compound, symmetry, case, functional, remark, result
rutile SnO2, P42/mnm, "Zn on Sn's site next to a vacancy of O, in its lowest form at each charge", HSEsol, not checked against measurements, "lowest principal value of the elastic dipole tensor for q = +2, EF = E_VBM (positive = expansive) -8.5 eV; middle principal elastic dipole moment at charge +2, Fermi level at VBM (sign convention: positive expands the crystal) 9.6 eV; most positive principal value of the elastic dipole tensor for charge state +2, Fermi level pinned at the VBM (positive for an expansive defect) 10.7 eV"
4H-SiC, -, "S_C–F_i complex, lowest formation energy configuration for each q", HSE06 hybrid DFT, not checked against measurements, "lowest principal value of the force dipole tensor at defect charge q = 0 (positive when it dilates the crystal) 24.9 eV; median of the three elastic dipole tensor eigenvalues for the defect with charge 0 (positive when the crystal tends to expand) 25.4 eV; highest principal component of the elastic dipole tensor, P_max (charge state 0, positive for expansion of the host) 25.9 eV"
hexagonal GaN, -, "Fe_Ga–Mg_Ga complex, lowest formation energy configuration for each q", HSE06 hybrid DFT, not checked against measurements, "lowest principal value of the force dipole tensor at defect charge q = 0 (positive when it dilates the crystal) -0.2 eV; median of the three elastic dipole tensor eigenvalues for the defect with charge 0 (positive when the crystal tends to expand) 4.8 eV; highest principal component of the elastic dipole tensor, P_max (charge state 0, positive for expansion of the host) 6.0 eV"
bixbyite In2O3, "Ia-3, #206", "N_O–Ti_In complex, lowest formation energy configuration for each q", HSE06 hybrid DFT, not checked against measurements, "lowest principal value of the elastic dipole tensor for q = +2, EF = E_VBM (positive = expansive) -6.2 eV; middle principal elastic dipole moment at charge +2, Fermi level at VBM (sign convention: positive expands the crystal) -2.5 eV; most positive principal value of the elastic dipole tensor for charge state +2, Fermi level pinned at the VBM (positive for an expansive defect) 0.0 eV"